First-principles data

Calculations on the (100) LaSiZr surface in #129 (10.6 Å slab) with AM05 yield a density of electronic states g(E) within roughly 0.2 eV on either side of the Fermi level of 1.097 states/eV per atom.

Calculations on the (110) surface of CaMgAgGa in F-43m (12.2 Å film) with vdW-DF3-opt2 yield a density of electronic states g(E) within roughly 0.2 eV on either side of the Fermi level of 0.509 states/eV per atom.

With GGA-PBEsol, we obtain for a film, in (010) orientation, of NbPTa2 (roughly 14 angstroms thick, using the ordered phase's crystallographic axes, outermost niobium atoms replaced by zirconium) a density of electronic states g(E) within roughly 0.2 eV on either side of the Fermi level of 0.689 states/eV per atom.

Calculations on the (001) surface of BaPdSn in P213 (10.6 Å film) with HSE yield a density of electronic states g(E) within roughly 0.2 eV on either side of the Fermi level of 0.437 states/eV per atom.

With r²SCAN, we obtain for the (100) Ni4Pt7 surface in #2 (9.1 Å slab) a density of electronic states g(E) within roughly 0.2 eV on either side of the Fermi level of 0.789 states/eV per atom, a spin polarization near the Fermi level of -38.21 % and a maximum local spin moment of 1.167 Bohr magnetons.

Calculations on the (10-10) Al2B6Mg surface in #191 (13.6 Å slab) with MS-B86bl yield a density of electronic states g(E) within roughly 0.2 eV on either side of the Fermi level of 0.151 states/eV per atom.

With r²SCAN, we obtain for N2ScTi2 in #71 a density of electronic states g(E) within roughly 0.2 eV on either side of the Fermi level of 0.504 states/eV per atom.

With BEEF-vdW, we obtain for Mg5Pd4Sn in #123 a density of electronic states g(E) within roughly 0.2 eV on either side of the Fermi level of 0.331 states/eV per atom.

Calculations on the (311) CaF2-type NiSi2 surface (9.8 Å slab) with r2SCAN+rVV10 yield a density of electronic states g(E) within roughly 0.2 eV on either side of the Fermi level of 0.257 states/eV per atom.

With HSE, we obtain for IrNiSi in #216 a density of electronic states g(E) within roughly 0.2 eV on either side of the Fermi level of 0.323 states/eV per atom and a mean carrier speed at the Fermi energy of 8.883 10⁵ m/s.

With MS-B86bl, we obtain for the (111) AsFe3 surface in #221 (6.2 Å slab) a density of electronic states g(E) within roughly 0.2 eV on either side of the Fermi level of 0.656 states/eV per atom, a spin polarization near the Fermi level of -5.26 % and a maximum local spin moment of 2.638 Bohr magnetons.

With r2SCAN+SOC, we obtain for HfMo2Nb6 in #12 a density of electronic states g(E) within roughly 0.2 eV on either side of the Fermi level of 1.067 states/eV per atom.

With GGA-PBEsol, we obtain for the (100) O4RuTa surface in #109 (10.2 Å slab) a density of electronic states g(E) within roughly 0.2 eV on either side of the Fermi level of 0.483 states/eV per atom, a spin polarization near the Fermi level of -20.58 % and a maximum local spin moment of 0.411 Bohr magnetons.

With GGA-PBEsol, we obtain for the (0001) Cu2Sn3 surface in #194 (12.6 Å slab) a density of electronic states g(E) within roughly 0.2 eV on either side of the Fermi level of 0.514 states/eV per atom.

With r²SCAN, we obtain for the (11-20) HfNZr surface in #156 (14.5 Å slab) a density of electronic states g(E) within roughly 0.2 eV on either side of the Fermi level of 0.675 states/eV per atom.

Calculations on Pt3CuAl2 in P4/mmm with GGA-PBEsol yield a density of electronic states g(E) within roughly 0.2 eV on either side of the Fermi level of 0.308 states/eV per atom, a shear modulus (VRH average) of 74.99 GPa, a Hill-averaged Young's modulus of 201.0 GPa, an elastic stiffness constant C11 of 326.4 GPa, an elastic stiffness constant C12 of 132.7 GPa and an elastic stiffness constant C13 of 178.1 GPa.

With GGA-PBEsol, we obtain for the (001) CuGeZr surface in #129 (20.0 Å slab) a density of electronic states g(E) within roughly 0.2 eV on either side of the Fermi level of 0.519 states/eV per atom.

With r2SCAN+SOC, we obtain for the (010) surface of VMo3 in Immm (8.7 Å film) (remark: doubtful) a density of electronic states g(E) within roughly 0.2 eV on either side of the Fermi level of 0.733 states/eV per atom.

Calculations on the (100) AuPt surface in #129 (11.2 Å slab) with WC yield a density of electronic states g(E) within roughly 0.2 eV on either side of the Fermi level of 0.837 states/eV per atom.

With BEEF-vdW, we obtain for a (100) film of Sr4Sb2N (about 10 Å thick (on the ordered crystal's own axes), with Bi for the outermost Sb) a density of electronic states g(E) within roughly 0.2 eV on either side of the Fermi level of 1.047 states/eV per atom.

With vdW-DF2, we obtain for the (100) surface of Fe2MnGeN in I4/mcm (5.1 Å film) (remark: not the ground state) a density of electronic states g(E) within roughly 0.2 eV on either side of the Fermi level of 1.059 states/eV per atom, a spin polarization near the Fermi level of -50.00 % and a maximum local spin moment of 2.013 Bohr magnetons.

Calculations on the (110) surface of TaPd5Zn4 in P4/mmm (8.0 Å film) with r²SCAN yield a density of electronic states g(E) within roughly 0.2 eV on either side of the Fermi level of 0.499 states/eV per atom.

With LDA, we obtain for the (11-20) Ca2Ga2SrZn2 surface in #166 (9.0 Å slab) a density of electronic states g(E) within roughly 0.2 eV on either side of the Fermi level of 0.402 states/eV per atom.

Calculations on the (100) CoFe5Mn2 surface in #107 (7.9 Å slab) with HSE yield a density of electronic states g(E) within roughly 0.2 eV on either side of the Fermi level of 0.297 states/eV per atom, a spin polarization near the Fermi level of -30.52 % and a maximum local spin moment of 3.870 Bohr magnetons.